Compound  Space group  Functional  Result
Pa  I4/mmm  DFT (r2SCAN)  unscreened plasma frequency 8.63 eV; Fermi velocity v_F (rms) 5.70 ×10⁵ m/s; product of resistivity and mean free path 4.02 ×10⁻¹⁶ Ω m²; lowest free-carrier plasma energy 8.35 eV; max. plasma freq. 9.16 eV; ρλ product along the best axis 3.98 ×10⁻¹⁶ Ω m²
Bi2AuAs  R-3m, #166  r²SCAN+rVV10  unscreened plasma frequency 8.91 eV; Fermi velocity v_F (rms) 13.3 ×10⁵ m/s; product of resistivity and mean free path 8.78 ×10⁻¹⁶ Ω m²; lowest free-carrier plasma energy 8.80 eV; max. plasma freq. 9.15 eV; ρλ product along the best axis 8.40 ×10⁻¹⁶ Ω m²
Ge2Te2S  Cmc2_1, #36  r²SCAN+rVV10  unscreened plasma frequency 3.04 eV; Fermi velocity v_F (rms) 4.89 ×10⁵ m/s; product of resistivity and mean free path 28.5 ×10⁻¹⁶ Ω m²; lowest free-carrier plasma energy 1.84 eV; max. plasma freq. 3.77 eV; ρλ product along the best axis 18.3 ×10⁻¹⁶ Ω m²
PtRh4Ni4  I4/mmm, #139  DFT (r2SCAN)  unscreened plasma frequency 5.10 eV; Fermi velocity v_F (rms) 4.07 ×10⁵ m/s; product of resistivity and mean free path 9.26 ×10⁻¹⁶ Ω m²; lowest free-carrier plasma energy 5.01 eV; max. plasma freq. 5.27 eV; ρλ product along the best axis 8.02 ×10⁻¹⁶ Ω m²
CaFeNiGe2  I-4m2  DFT (r2SCAN)  unscreened plasma frequency 3.21 eV; Fermi velocity v_F (rms) 3.82 ×10⁵ m/s; product of resistivity and mean free path 18.8 ×10⁻¹⁶ Ω m²; lowest free-carrier plasma energy 1.10 eV; max. plasma freq. 3.86 eV; ρλ product along the best axis 13.2 ×10⁻¹⁶ Ω m²
Mn2Sc2Ge2C  C2/m, #12  DFT (r2SCAN)  unscreened plasma frequency 2.09 eV; Fermi velocity v_F (rms) 2.46 ×10⁵ m/s; product of resistivity and mean free path 30.1 ×10⁻¹⁶ Ω m²; lowest free-carrier plasma energy 1.13 eV; max. plasma freq. 2.91 eV; ρλ product along the best axis 17.1 ×10⁻¹⁶ Ω m²
YNbCo4B4  P4/mmm  DFT (r2SCAN)  unscreened plasma frequency 3.78 eV; Fermi velocity v_F (rms) 3.13 ×10⁵ m/s; product of resistivity and mean free path 11.7 ×10⁻¹⁶ Ω m²; lowest free-carrier plasma energy 3.64 eV; max. plasma freq. 4.05 eV; ρλ product along the best axis 10.6 ×10⁻¹⁶ Ω m²
In3Pd2Rh  P4/mmm, #123  DFT (r2SCAN)  unscreened plasma frequency 6.06 eV; Fermi velocity v_F (rms) 7.85 ×10⁵ m/s; product of resistivity and mean free path 11.6 ×10⁻¹⁶ Ω m²; lowest free-carrier plasma energy 5.88 eV; max. plasma freq. 6.14 eV; ρλ product along the best axis 10.9 ×10⁻¹⁶ Ω m²
Pd9Ca3B2As  P-3m1, #164  DFT (r2SCAN)  unscreened plasma frequency 2.04 eV; Fermi velocity v_F (rms) 3.99 ×10⁵ m/s; product of resistivity and mean free path 51.4 ×10⁻¹⁶ Ω m²; lowest free-carrier plasma energy 1.88 eV; max. plasma freq. 2.11 eV; ρλ product along the best axis 47.8 ×10⁻¹⁶ Ω m²
BiAu10Ca  Pmmm, #47  DFT (r2SCAN)  unscreened plasma frequency 4.44 eV; Fermi velocity v_F (rms) 6.70 ×10⁵ m/s; product of resistivity and mean free path 17.9 ×10⁻¹⁶ Ω m²; lowest free-carrier plasma energy 3.71 eV; max. plasma freq. 5.35 eV; ρλ product along the best axis 13.3 ×10⁻¹⁶ Ω m²
Ga8Rh3La3  Immm, #71  DFT (r2SCAN)  unscreened plasma frequency 2.75 eV; Fermi velocity v_F (rms) 3.00 ×10⁵ m/s; product of resistivity and mean free path 21.9 ×10⁻¹⁶ Ω m²; lowest free-carrier plasma energy 2.11 eV; max. plasma freq. 3.16 eV; ρλ product along the best axis 17.9 ×10⁻¹⁶ Ω m²
Cd2Ba3Sb4  C2/m, #12  r²SCAN+rVV10  unscreened plasma frequency 1.13 eV; Fermi velocity v_F (rms) 3.92 ×10⁵ m/s; product of resistivity and mean free path 162 ×10⁻¹⁶ Ω m²; lowest free-carrier plasma energy 0.31 eV; max. plasma freq. 1.44 eV; ρλ product along the best axis 103 ×10⁻¹⁶ Ω m²
AuMgCa4  F-43m, #216  DFT (r2SCAN)  unscreened plasma frequency 2.53 eV; Fermi velocity v_F (rms) 2.95 ×10⁵ m/s; product of resistivity and mean free path 24.1 ×10⁻¹⁶ Ω m²
PdNi2Si  Cmcm, #63  DFT (r2SCAN)  unscreened plasma frequency 4.75 eV; Fermi velocity v_F (rms) 4.52 ×10⁵ m/s; product of resistivity and mean free path 10.2 ×10⁻¹⁶ Ω m²; lowest free-carrier plasma energy 4.43 eV; max. plasma freq. 4.94 eV; ρλ product along the best axis 9.30 ×10⁻¹⁶ Ω m²
Ga4Pt3Pd  R3, #146  DFT (r2SCAN)  unscreened plasma frequency 3.38 eV; Fermi velocity v_F (rms) 5.62 ×10⁵ m/s; product of resistivity and mean free path 25.0 ×10⁻¹⁶ Ω m²; lowest free-carrier plasma energy 3.18 eV; max. plasma freq. 3.47 eV; ρλ product along the best axis 23.9 ×10⁻¹⁶ Ω m²
YCu5Zn7  Imm2  DFT (r2SCAN)  unscreened plasma frequency 4.84 eV; Fermi velocity v_F (rms) 5.26 ×10⁵ m/s; product of resistivity and mean free path 12.1 ×10⁻¹⁶ Ω m²; lowest free-carrier plasma energy 4.71 eV; max. plasma freq. 5.03 eV; ρλ product along the best axis 11.1 ×10⁻¹⁶ Ω m²